Calculated properties

According to HSE06, NiCuBa₂Ge₆ [Amm2] (same cell size and shape as Ba₂CuAgGe₆) has a density of states within about 0.2 eV of the Fermi level of 0.295 states/eV per atom.

According to AM05, CuAgTi [I4mm] (same cell size and shape as ZrAgCu) has a density of states within about 0.2 eV of the Fermi level of 0.764 states/eV per atom, a mean Fermi velocity of 2.073 10⁵ m/s, a spin polarisation near the Fermi level of 4.68 % and a largest spin moment on one atom of 0.320 μB.

At the rev-vdW-DF2 level, ZrY₄ [I4/m] shows a density of states within about 0.2 eV of the Fermi level of 1.332 states/eV per atom.

According to LDA, PtHfSi [Imm2] has a density of states within about 0.2 eV of the Fermi level of 0.498 states/eV per atom and an energy relative to the Pnma structure of 66.80 meV/atom.

According to HSE06, AlCuNiZr [P6̄m2] has a density of states within about 0.2 eV of the Fermi level of 0.522 states/eV per atom.

At the HSE06 level, SnZrHfC [P3̄m1] shows a density of states within about 0.2 eV of the Fermi level of 0.287 states/eV per atom, a shear modulus (Hill average) of 95.16 GPa, a Young's modulus (Hill average) of 234.0 GPa, an elastic constant C11 of 256.9 GPa, an elastic constant C12 of 69.64 GPa and an elastic constant C13 of 95.51 GPa.

According to HISS+SOC, W₆VTi [P4/mmm] (remark: doubtful: the average over energy may be far from the value at the Fermi level itself, and can even change the other way) has a density of states within about 0.2 eV of the Fermi level of 0.505 states/eV per atom.

According to r2SCAN, InPd₆Ti [P4/mmm] has a density of states within about 0.2 eV of the Fermi level of 0.386 states/eV per atom.

At the WC level, CdZnHfSc [P4mm] (same cell size and shape as ScHfZnIn) shows a density of states within about 0.2 eV of the Fermi level of 0.819 states/eV per atom and a mean Fermi velocity of 3.130 10⁵ m/s.

At the MS-PBEl level, W2AuPd3 [Pmm2] (+2.4% uniaxial strain along [001], other dimensions held) shows a density of states within about 0.2 eV of the Fermi level of 0.521 states/eV per atom, an energy relative to the unstrained cell of 11.29 meV/atom and a uniaxial stress, positive in tension of 9.570 GPa.

At the r2SCAN level, Rb [Fddd] shows a density of states within about 0.2 eV of the Fermi level of 0.856 states/eV per atom, a mean Fermi velocity of 6.802 10⁵ m/s and an energy relative to the bcc structure of 61.41 meV/atom.

According to PBEsol, PdCaP [P6₃/mmc] has a density of states within about 0.2 eV of the Fermi level of 0.603 states/eV per atom, a shear modulus (Hill average) of 35.02 GPa, a Young's modulus (Hill average) of 92.81 GPa, an elastic constant C11 of 181.3 GPa, an elastic constant C12 of 117.1 GPa and an elastic constant C13 of 45.93 GPa.

According to r2SCAN, IrLaAs [I4₁md] (-2% (100) biaxial strain) has a density of states within about 0.2 eV of the Fermi level of 0.590 states/eV per atom, an energy relative to the unstrained cell of 10.15 meV/atom and a mean in-plane stress, positive in tension of -3.707 GPa.

According to OFR2, InAgNi₄ [Cmmm] has a density of states within about 0.2 eV of the Fermi level of 1.279 states/eV per atom.

According to WC+SOC, ordered Sn₀.₅Ge₀.₅ [P3̄m1] (+1.6% (0001) biaxial strain) has a density of states within about 0.2 eV of the Fermi level of 0.222 states/eV per atom and a mean Fermi velocity of 3.874 10⁵ m/s.

According to HSEsol, PtTe₂ [P3̄m1] (+2.25% [11̄00]/[112̄0] shear strain) has a density of states within about 0.2 eV of the Fermi level of 0.307 states/eV per atom, a mean Fermi velocity of 5.764 10⁵ m/s, an energy relative to the unstrained cell of 2.410 meV/atom and a shear stress of 1.411 GPa.